[r2SCAN] Al vacancy near the interface of SiO2 on the polar faces of Al0.25Ga0.75N, 3.1 Å into the Al0.25Ga0.75N from interface 1, the metal face, (0001), of Al0.25Ga0.75N against SiO2, at a site bonded to 4 N, Fermi level at the VBM of Al0.25Ga0.75N, against fcc Al (remark: one site in one model; the defect moves or rebonds away from this site; not checked against measurements): formation energy (q = +2) = 8.72 eV
[HISS] an O vacancy near the interface of Al2O3 on Ga-terminated GaAs(001), 0.1 Å into the amorphous Al2O3 from interface 2, the lower cation-terminated (001) face of GaAs against Al2O3, at a site bonded to 1 Al + 2 Ga, Fermi level at the VBM of GaAs, against O2 molecules (remark: one site in one model; a lower structure may be missing; not checked against measurements): formation energy (q = +2) = 3.78 eV
[rev-vdW-DF2] atomic hydrogen on the aluminum/cobalt-terminated CoAl(110) surface precovered with chlorine at 7.7 atoms/nm², 0.91 nm² cell (remark: this method missed its lab check on clean surfaces): reaction energy of formation from gaseous H2 = -0.50 eV, coverage-induced change in adsorption energy from the clean surface (positive if weaker) = 0.24 eV
[r2SCAN+rVV10//rev-vdW-DF2] HfH(cyclo[CCHCHCHCH])Cp adsorbed on Hf/N-terminated HfN(100) (remark: the same calculation in rev-vdW-DF2 missed its lab check): formation energy (reference species: Hf(s), CH4(g), H2(g)) = 8.43 eV
[RPBE//rev-vdW-DF2] CH2OH on CO/Rh(211) at a precoverage of 9.4 CO/nm², 1.07 nm² cell (remark: the same calculation in rev-vdW-DF2 missed its lab check on clean surfaces): ΔE_form with CH4, H2O and H2 gases as the energy reference = 2.74 eV, coverage-induced change in adsorption energy from the clean surface (positive if weaker) = 1.39 eV
[r2SCAN+rVV10//rev-vdW-DF2] Al(CH3)2 adsorbed on Al-terminated RuAl(100) precovered with 13.0 F per nm², 1.07 nm² cell (remark: the same calculation in rev-vdW-DF2 missed its lab check on clean surfaces; the surface itself rearranges): formation energy (reference species: Al(s), CH4(g), H2(g)) = -1.13 eV
[rev-vdW-DF2] CCCHCCF2 adsorbed on Al/Cu-terminated θ-CuAl2(101) (remark: this method missed its lab check): ΔE_form with CH4, HF and H2 gases as the energy reference = 8.56 eV
[rev-vdW-DF2] SiHI2 on the Ni/Si-terminated (111) surface of NiSi at an initial PF3 coverage of 2.6 nm⁻², 1.16 nm² cell (remark: this method missed its lab check on clean surfaces; an adsorbed state may be short-lived): ΔE_form with HI, SiH4 and H2 gases as the energy reference = -2.51 eV, coverage-induced change in adsorption energy from the clean surface (positive if weaker) = 0.28 eV
[optB88-vdW//rev-vdW-DF2] adsorbed CH3CHOH on Me-amd-precovered (2.5 nm⁻²) Ir(111), 1.61 nm² cell, Me-amd: N,N'-dimethylacetamidinate (remark: the same calculation in rev-vdW-DF2 missed its lab check on clean surfaces): ΔE_form with CH4, H2O and H2 gases as the energy reference = 1.23 eV
[HSE06] oxygen vacancy (V_O) close to the interface between amorphous La2O3 and amorphous HfO2, 3.5 Å into the amorphous La2O3 from interface 1, at a site bonded to 4 La, Fermi level at the VBM of amorphous La2O3, against O2 molecules (remark: one site in one model; the defect moves or rebonds away from this site; not converged with the cell's size; a lower structure may be missing; not checked against measurements): formation energy (q = +2) = -2.41 eV
[r2SCAN] interstitial H near the interface of Al2O3 on cation-terminated In0.5Ga0.5As(001), 5.1 Å into the amorphous Al2O3 from interface 1, the upper cation-terminated (001) face of In0.5Ga0.5As against Al2O3, bonded to 1 O at charge +1, bonded to 2 Al at charge -1, Fermi level at the VBM of In0.5Ga0.5As, against H2 molecules (remark: one site in one model; not checked against measurements): formation energy (q = -1) = 2.35 eV
[RPBE//rev-vdW-DF2] HCOO adsorbed on Ru(0001) precovered with 2.9 PF3 per nm², 1.02 nm² cell (remark: the same calculation in rev-vdW-DF2 missed its lab check on clean surfaces): ΔE_form with H2O, CH4 and H2 gases as the energy reference = 1.64 eV, coverage-induced change in adsorption energy from the clean surface (positive if weaker) = 0.07 eV
[rev-vdW-DF2] SiBr2Cl adsorbed on Si-terminated Mo3Si(110) precovered with 11.8 O per nm², 1.35 nm² cell (remark: this method missed its lab check on clean surfaces; the surface itself rearranges; the layer rearranges into a higher form than its reference, and a lower one may exist; the layer has a lower arrangement that the search missed): ΔE_form (ref. HCl(g), SiH4(g), HBr(g), H2(g)) = -3.24 eV, coverage-induced change in adsorption energy from the clean surface (positive if weaker) = 0.74 eV
[rev-vdW-DF2] Al(N,N'-dimethylacetamidinate)(CH3) on Al-terminated NiAl(100), Me-amd: N,N'-dimethylacetamidinate (remark: this method missed its lab check): ΔE_form (ref. Al(s), CH4(g), NH3(g), H2(g)) = 1.24 eV
[RPBE//rev-vdW-DF2] SiHI2 adsorbed on Si-terminated CoSi2(111) precovered with 5.4 Co per nm², 1.12 nm² cell (remark: the same calculation in rev-vdW-DF2 missed its lab check on clean surfaces): ΔE_form with HI, SiH4 and H2 gases as the energy reference = -3.35 eV
[DD-PBE0] interstitial O in amorphous In-Ga-Zn oxide (In:Ga:Zn = 2:1:3), at a site where it rests at charge 0 as a peroxide ion, with O bonded to Zn at 2.01 Å, Ga at 2.13 Å, Zn at 2.39 Å, and O bonded to Zn at 1.98 Å, Zn at 2.09 Å, In at 2.50 Å, Fermi level at the conduction band minimum, against ½O2 (remark: a learned potential made the glass; not checked against measurements, and a related check on crystals missed; one site in one model; includes a lasting rearrangement of the glass): defect formation energy, q = -2 = -0.90 eV
[HSE06] oxygen interstitial near the interface between orthorhombic Hf0.5Zr0.5O2(100) and amorphous SiO2, 0.4 Å into the orthorhombic Hf0.5Zr0.5O2 from interface 2, bonded to 1 Hf + 1 Si + 1 Zr at charge +2, bonded to 1 Hf + 1 Si + 1 Zr at charge -2, Fermi level at the VBM of orthorhombic Hf0.5Zr0.5O2, against O2 molecules (remark: one site in one model; the defect moves or rebonds away from this site; not checked against measurements): formation energy (q = +1) = -0.93 eV, formation energy (q = 0) = 0.55 eV, formation energy (q = -1) = 3.92 eV, formation energy (q = -2) = 5.39 eV
[RPBE//rev-vdW-DF2] atomic H adsorbed on Al/Sc-terminated Al3Sc(111) precovered with 10.3 H per nm², 2.03 nm² cell (remark: the same calculation in rev-vdW-DF2 missed its lab check on clean surfaces): reaction energy of formation from gaseous H2 = 0.09 eV
[r2SCAN] Ga interstitial at the a-SiO2/a-InGaZnO4 interface, structural model 2, 0.5 Å into the amorphous InGaZnO4 from interface 2, bonded to 5 O at charge +3, bonded to 1 In + 3 O at charge +1, Fermi level at the VBM of amorphous InGaZnO4, against α-Ga (remark: one site in one model; includes a wider rearrangement of the stack; the defect moves or rebonds away from this site; not converged with the cell's size; not checked against measurements): formation energy (q = +2) = -2.76 eV
[r2SCAN+rVV10//rev-vdW-DF2] atomic H on Al3Ta(110), Al termination, precovered by 17.2 H per nm², 1.4 nm² cell (remark: the same calculation in rev-vdW-DF2 missed its lab check on clean surfaces; the surface itself rearranges; the search may have missed a lower arrangement of the layer; may include a further rebuilding of the surface): reaction energy of formation from gaseous H2 = -0.16 eV, coverage-induced change in adsorption energy from the clean surface (positive if weaker) = -0.21 eV
[optB88-vdW//rev-vdW-DF2] HCOO on PF3/Mo(110) at a precoverage of 3.6 PF3/nm², 1.12 nm² cell (remark: the same calculation in rev-vdW-DF2 missed its lab check on clean surfaces): ΔE_form with H2O, CH4 and H2 gases as the energy reference = -0.40 eV, coverage-induced change in adsorption energy from the clean surface (positive if weaker) = -0.14 eV
[rev-vdW-DF2] atomic Cu adsorbed on Al/Cu-terminated η2-CuAl(001) (axes b < c < a) (remark: this method missed its lab check): ΔE_form vs. Cu(s) = 0.56 eV
[RPBE//rev-vdW-DF2] CH3C(CH)(CH2)NH2 adsorbed on Pt(111) (remark: the same calculation in rev-vdW-DF2 missed its lab check): ΔE_form with CH4, NH3 and H2 gases as the energy reference = 4.80 eV
[r2SCAN] interstitial O in amorphous Ga-Zn oxide (Ga:Zn = 1:2), at a site where it rests at charge 0 as a peroxide ion, with O bonded to Ga at 1.97 Å, Zn at 2.29 Å, and O bonded to Zn at 2.05 Å, Ga at 2.11 Å, Zn at 2.21 Å, Fermi level at the conduction band minimum, against ½O2 (remark: a learned potential made the glass; not checked against measurements, and a related check on crystals missed; a single hole may be bound too weakly; one site in one model): defect formation energy, q = -1 = -0.36 eV
[HISS] N_O near the a-HfO2/a-SiO2 interface, 1.3 Å into the amorphous HfO2 from interface 1, at a site bonded to 3 Hf, Fermi level at the VBM of amorphous HfO2, against N2 molecules and O2 molecules (remark: one site in one model; includes a wider rearrangement of the stack; not converged with the cell's size; an unsure charge correction; not checked against measurements): formation energy (q = +5) = -6.25 eV
[HISS] Si vacancy near the interface of nitrided SiO2 on Si(110), 2.7 Å into the Si from interface 1, at a site bonded to 4 Si, Fermi level at the VBM of Si, against Si (remark: one site in one model; the defect moves or rebonds away from this site; includes a wider rearrangement of the stack; its rebonding leaves an atom further out short of a bond; not checked against measurements): formation energy (q = 0) = 3.34 eV
[rev-vdW-DF2] NiCp adsorbed on Si-terminated NiSi2(111) precovered with 15.6 Si per nm², 1.15 nm² cell (remark: this method missed its lab check on clean surfaces): formation energy (reference species: Ni(s), CH4(g), H2(g)) = 5.08 eV, coverage-induced change in adsorption energy from the clean surface (positive if weaker) = 0.45 eV
[r2SCAN+rVV10//rev-vdW-DF2] adsorbed SiH3 on the silicon-terminated (10-12) surface of TaSi2 already bearing 7.9 CH3 per square nanometer, 1.53 nm² cell (remark: the same calculation in rev-vdW-DF2 missed its lab check on clean surfaces; the surface itself rearranges; the layer has a lower arrangement that the search missed): formation energy w.r.t. SiH4(g) + H2(g) = -0.61 eV, coverage-induced change in adsorption energy from the clean surface (positive if weaker) = 0.37 eV
[r2SCAN] N vacancy near the interface of SiO2 on Si3N4 (model 2), 2.2 Å into the amorphous Si3N4 from interface 2, at a site bonded to 3 Si, Fermi level at the VBM of amorphous Si3N4, against N2 molecules (remark: one site in one model; the defect moves or rebonds away from this site; not checked against measurements): formation energy (q = -3) = 13.10 eV
[HSE06+D3(BJ)] V_O near the a-Al2O3/1L-MoS2 interface, 1.5 Å into the amorphous Al2O3 from interface 1, at a site bonded to 3 Al, Fermi level at the VBM of monolayer MoS2, against O2 molecules (remark: one site in one model; not checked against measurements): formation energy (q = 0) = 6.28 eV
[HISS] interstitial O near the interface of HfSiO4 on Si(001), 0.5 Å into the Si from interface 2, the lower (001) face of Si against HfSiO4, bonded to 2 Si at charge 0, Fermi level at the VBM of Si, against O2 molecules (remark: one site in one model; not checked against measurements): formation energy (q = 0) = -4.61 eV
[HISS] near-interfacial O_i defect in the SiO2-on-4H-SiC(1-100) structure, 0.1 Å into the amorphous SiO2 from interface 2, bonded to 1 C + 2 Si at charge +2, bonded to 2 Si at charge -2, Fermi level at the VBM of 4H-SiC, against O2 molecules (remark: one site in one model; not checked against measurements): formation energy (q = +2) = -3.30 eV, formation energy (q = +1) = -2.90 eV, formation energy (q = 0) = -1.57 eV